## clean (0001) facet of Ru, reaction [C4H7O]* + Hf(NMe2)4 → NMe2* + [C4H7O]Hf(NMe2)3* (Hf(NMe2)4 = tetrakis(dimethylamido)hafnium) at a full inhibitor layer of butanal (bound by butanal → C4H7O* + ½ H2; 3.8 per nm²), cell footprint 1.57 nm², gas pressure set to 10 Pa
transition-state theory on rev-vdW-DF2//r²SCAN+rVV10 results
remark: not checked against measurements; from a constrained structure, not a true saddle; the product can fall back, so it assumes a further step that takes 1 s; with estimated vibrations
log10 of the net rate per site in s⁻¹ at 150 °C, for this reaction in the absence of competing ones: -19.8
log10 of the net rate per site in s⁻¹ at 250 °C, for this reaction in the absence of competing ones: -19.8
log10 of the net rate per site in s⁻¹ at 350 °C, for this reaction in the absence of competing ones: -19.8

## amorphous Si3N4 surface with 4.3 NH2 nm⁻² and 4.3 NH nm⁻², reaction Mo(NMe2)4 → MoC8H24N4* (in which the surface's N-Si bond parts; Mo(NMe2)4 = tetrakis(dimethylamido)molybdenum), cell footprint 1.16 nm², gas pressure set to 10 Pa
transition-state theory on rev-vdW-DF2//r²SCAN+rVV10 results
remark: this method missed its lab check on sticking probabilities; a structure isn't fully relaxed; its edge-sharing tetrahedra may be unusually reactive; one patch of a glass that a learned potential made; other bonds change too; the adsorbed and transition states count from slightly different forms of the surface; the slab has a lower form; with estimated vibrations
log10 of the net rate per site in s⁻¹ at 150 °C, for this reaction in the absence of competing ones: -13.0
log10 of the net rate per site in s⁻¹ at 250 °C, for this reaction in the absence of competing ones: -11.1
log10 of the net rate per site in s⁻¹ at 350 °C, for this reaction in the absence of competing ones: -9.7
log10 of the net rate per site in s⁻¹ at 450 °C, for this reaction in the absence of competing ones: -8.9

## methylated amorphous SiO2 as a model for SiOCH, with 2.8 Si–CH3 nm⁻² and 1.4 OH nm⁻², reaction C-H* + RuO4 → C-(RuO4·H)* at a full inhibitor layer of methanesulfonic acid (bound by MeSO3H + OH* → CH3SO3* + H2O; 0.7 per nm²), cell footprint 1.45 nm², gas pressure set to 10 Pa
transition-state theory on HSE06-D3(BJ)//r²SCAN+rVV10 results
remark: not checked against measurements; one patch of a glass that a learned potential made; the product can fall back, so it assumes a further step that takes 1 s; the slab may have a lower form; with estimated vibrations
log10 of the net rate per site in s⁻¹ at 150 °C, for this reaction in the absence of competing ones: -7.3
log10 of the net rate per site in s⁻¹ at 250 °C, for this reaction in the absence of competing ones: -5.9
log10 of the net rate per site in s⁻¹ at 350 °C, for this reaction in the absence of competing ones: -4.9

## clean TiN(100) surface, reaction [C2H3O2]* + Ru(EtCp)(dmpd) → dmpd* + [C2H3O2]Ru(EtCp)* (Ru(EtCp)(dmpd) = (2,4-dimethylpentadienyl)(ethylcyclopentadienyl)ruthenium) at a full inhibitor layer of acetic acid (bound by AcOH → C2H3O2* + ½ H2; 5.6 per nm²), less one molecule per cell,, cell footprint 1.78 nm², gas pressure set to 10 Pa
transition-state theory on r²SCAN+rVV10 results
remark: not checked against measurements; from a constrained structure, not a true saddle; the final products' energy is unknown; with estimated vibrations
log10 of the net rate per site in s⁻¹ at 150 °C, for this reaction in the absence of competing ones: -40.7
log10 of the net rate per site in s⁻¹ at 250 °C, for this reaction in the absence of competing ones: -33.2
log10 of the net rate per site in s⁻¹ at 350 °C, for this reaction in the absence of competing ones: -28.1

## clean (110) facet of W, reaction [C2H5O]* + HfCp(NMe2)3 → NMe2* + [C2H5O]Hf(C5H5)(NMe2)2 (HfCp(NMe2)3 = (cyclopentadienyl)tris(dimethylamido)hafnium) at a full inhibitor layer of ethanol (bound by EtOH → C2H5O* + ½ H2; 6.7 per nm²), less one molecule per cell,, cell footprint 1.48 nm², gas pressure set to 10 Pa
transition-state theory on optB88-vdW//r²SCAN+rVV10 results
remark: not checked against measurements; a structure isn't fully relaxed; from a constrained structure, not a true saddle; its electronic state is in doubt; the final products' energy is unknown; the reference layer relaxed to a lower form; with estimated vibrations
log10 of the net rate per site in s⁻¹ at 150 °C, for this reaction in the absence of competing ones: -46.0
log10 of the net rate per site in s⁻¹ at 250 °C, for this reaction in the absence of competing ones: -38.6
log10 of the net rate per site in s⁻¹ at 350 °C, for this reaction in the absence of competing ones: -33.5

## amorphous Al2O3 with 7.2 OH per nm², reaction [C5HF6O2]* + MoCl5 → Cl* + [C5HF6O2]MoCl4 at a full inhibitor layer of hexafluoroacetylacetone (enol) (bound by Hhfac + OH* → C5HO2F6* + H2O; 2.7 per nm²), less one molecule per cell,, 1.11 nm² cell, gas at 10 Pa
transition-state theory on HSE06-D3(BJ)//r²SCAN+rVV10 results
remark: not checked against measurements; from a constrained structure, not a true saddle; one patch of a glass that a learned potential made; the separated products may be too high; the slab has a lower form; the true top may be higher; with estimated vibrations
log10 of the net rate per site in s⁻¹ at 250 °C, for this reaction in the absence of competing ones: -7.4
log10 of the net rate per site in s⁻¹ at 400 °C, for this reaction in the absence of competing ones: -6.0
log10 of the net rate per site in s⁻¹ at 550 °C, for this reaction in the absence of competing ones: -5.1

## amorphous Ta2O5 with 4.7 OH per nm², reaction O-H* + Ru(PhEt)(Et-chd) → O-Ru(Et-chd)(PhEt·H)* (Ru(PhEt)(Et-chd) = (1-ethyl-1,4-cyclohexadiene)(ethylbenzene)ruthenium), 1.27 nm² cell, gas at 10 Pa
transition-state theory on HSE06-D3(BJ)//r²SCAN+rVV10 results
remark: r2SCAN+rVV10 missed its lab check on sticking probabilities; a lower path may exist; one patch of a glass that a learned potential made; the path runs on past a lower product; the product can fall back, so it assumes a further step that takes 1 s; the slab has a lower form; with estimated vibrations
log10 of the net rate per site in s⁻¹ at 150 °C, for this reaction in the absence of competing ones: -9.5
log10 of the net rate per site in s⁻¹ at 250 °C, for this reaction in the absence of competing ones: -8.0
log10 of the net rate per site in s⁻¹ at 350 °C, for this reaction in the absence of competing ones: -8.6
log10 of the net rate per site in s⁻¹ at 450 °C, for this reaction in the absence of competing ones: -9.6

## bare Cu(111), reaction Hf(NEtMe)4 → C12H31HfN4* + H* (by C-H scission; Hf(NEtMe)4 = tetrakis(ethylmethylamido)hafnium) at a full inhibitor layer of acetic acid (bound by AcOH → C2H3O2* + ½ H2; 6.7 per nm²), 1.48 nm² cell, gas at 10 Pa
transition-state theory on r²SCAN+rVV10 results
remark: not checked against measurements; a product has no bond to the surface, and might desorb; assumes that the H is carried off; the inhibitors move aside, over an unknown barrier; with estimated vibrations
log10 of the net rate per site in s⁻¹ at 150 °C, for this reaction in the absence of competing ones: -24.6
log10 of the net rate per site in s⁻¹ at 250 °C, for this reaction in the absence of competing ones: -20.7
log10 of the net rate per site in s⁻¹ at 350 °C, for this reaction in the absence of competing ones: -18.0

## hydroxylated m-ZrO2(-111) slab carrying 4.5 bridging OH per nm², reaction AcOH → OAc* + H* (by O-H scission; AcOH = acetic acid), cell footprint 1.33 nm², gas pressure set to 10 Pa
transition-state theory on r²SCAN+rVV10 results
remark: this method missed its lab check on sticking probabilities; includes a rearrangement of the surface; no saddle was found; the product can fall back, so it assumes a further step that takes 1 s; with estimated vibrations
log10 of the net rate per site in s⁻¹ at 150 °C, for this reaction in the absence of competing ones: 4.3
log10 of the net rate per site in s⁻¹ at 250 °C, for this reaction in the absence of competing ones: 1.4
log10 of the net rate per site in s⁻¹ at 350 °C, for this reaction in the absence of competing ones: -0.9
log10 of the net rate per site in s⁻¹ at 450 °C, for this reaction in the absence of competing ones: -2.5

## amorphous WO3 with 4.1 OH per nm² (a model of tungsten's native oxide), reaction MoCl5 → MoCl4* + Cl* at a full inhibitor layer of butylphosphonic acid (bound by BuPO3H2 + OH* → PC4H10O3* + H2O; 1.4 per nm²), 1.46 nm² cell, gas at 10 Pa
transition-state theory on optB88-vdW//r²SCAN+rVV10 results
remark: not checked against measurements; from a constrained structure, not a true saddle; in the adsorbed product the ligand only bridges to the surface; one patch of a glass that a learned potential made; the product can fall back, so it assumes a further step that takes 1 s; with estimated vibrations
log10 of the net rate per site in s⁻¹ at 250 °C, for this reaction in the absence of competing ones: -7.7
log10 of the net rate per site in s⁻¹ at 400 °C, for this reaction in the absence of competing ones: -9.0
log10 of the net rate per site in s⁻¹ at 550 °C, for this reaction in the absence of competing ones: -9.8

## Co(0001) slab carrying a complete H adlayer in the fcc hollows, reaction aniline → NHPh* + H* (by N-H scission), cell footprint 0.84 nm², gas pressure set to 10 Pa
transition-state theory on r²SCAN+rVV10 results
remark: this method missed its lab check on sticking probabilities; assumes that the H is carried off
log10 of the net rate per site in s⁻¹ at 150 °C, for this reaction in the absence of competing ones: -15.6
log10 of the net rate per site in s⁻¹ at 250 °C, for this reaction in the absence of competing ones: -12.7
log10 of the net rate per site in s⁻¹ at 350 °C, for this reaction in the absence of competing ones: -10.7
log10 of the net rate per site in s⁻¹ at 450 °C, for this reaction in the absence of competing ones: -9.2

## non-crystalline HfO2 with 6.7 surface OH groups per square nanometer, reaction O-H* + HfCp2Cl2 → O-Hf(C5H5)2Cl* + HCl (HfCp2Cl2 = dichlorobis(cyclopentadienyl)hafnium) at a full inhibitor layer of aniline (bound by aniline + OH* → C6H6N* + H2O; 4.2 per nm²), cell footprint 1.19 nm², gas pressure set to 10 Pa
transition-state theory on optB88-vdW//r²SCAN+rVV10 results
remark: not checked against measurements; from a constrained structure, not a true saddle; one patch of a glass that a learned potential made; the final products' energy is unknown; with estimated vibrations
log10 of the net rate per site in s⁻¹ at 150 °C, for this reaction in the absence of competing ones: -45.0
log10 of the net rate per site in s⁻¹ at 250 °C, for this reaction in the absence of competing ones: -36.5
log10 of the net rate per site in s⁻¹ at 350 °C, for this reaction in the absence of competing ones: -30.7

## silicon (100) surface, 2×1 dimer reconstruction, with one hydrogen atom on each dimer atom, reaction Si-H* + HfCp(NMe2)3 → Si-Hf(C5H5)(NMe2)2* + HNMe2 (HfCp(NMe2)3 = (cyclopentadienyl)tris(dimethylamido)hafnium), cell footprint 1.18 nm², gas pressure set to 10 Pa
transition-state theory on rev-vdW-DF2//r²SCAN+rVV10 results
remark: this method missed its lab check on sticking probabilities
log10 of the net rate per site in s⁻¹ at 150 °C, for this reaction in the absence of competing ones: -2.5
log10 of the net rate per site in s⁻¹ at 250 °C, for this reaction in the absence of competing ones: -2.5
log10 of the net rate per site in s⁻¹ at 350 °C, for this reaction in the absence of competing ones: -2.5
log10 of the net rate per site in s⁻¹ at 450 °C, for this reaction in the absence of competing ones: -2.6

## model of the native oxide film on cobalt, wurtzite CoO(0001) with bridging OH at a surface density of 5.7 nm⁻², reaction O-H* + HfCp(OMe)3 → O-Hf(OMe)3* + CpH (HfCp(OMe)3 = (cyclopentadienyl)trimethoxohafnium), cell footprint 1.40 nm², gas pressure set to 10 Pa
transition-state theory on optB88-vdW//r²SCAN+rVV10 results
remark: r2SCAN+rVV10 missed its lab check on sticking probabilities; includes a rearrangement of the surface; other bonds change too; this method nearly closes the oxide's gap; with estimated vibrations
log10 of the net rate per site in s⁻¹ at 150 °C, for this reaction in the absence of competing ones: 4.1
log10 of the net rate per site in s⁻¹ at 250 °C, for this reaction in the absence of competing ones: 4.1
log10 of the net rate per site in s⁻¹ at 350 °C, for this reaction in the absence of competing ones: 4.1
log10 of the net rate per site in s⁻¹ at 450 °C, for this reaction in the absence of competing ones: 4.0

## clean (110) facet of Mo, reaction MoCl5 → MoCl5* (between the inhibitors) at a full inhibitor layer of butanethiol (bound by BuSH → C4H9S* + ½ H2; 5.9 per nm²), less one molecule per cell,, cell footprint 1.54 nm², gas pressure set to 10 Pa
transition-state theory on rev-vdW-DF2//r²SCAN+rVV10 results
remark: not checked against measurements; from a constrained structure, not a true saddle; its electronic state is in doubt; the adsorbed precursor is ionized, so this holds only at about one per cell; the inhibitors move aside, over an unknown barrier; the top may be a constrained point on the way into the layer; with estimated vibrations
log10 of the net rate per site in s⁻¹ at 250 °C, for this reaction in the absence of competing ones: 4.1
log10 of the net rate per site in s⁻¹ at 400 °C, for this reaction in the absence of competing ones: 4.1
log10 of the net rate per site in s⁻¹ at 550 °C, for this reaction in the absence of competing ones: 3.9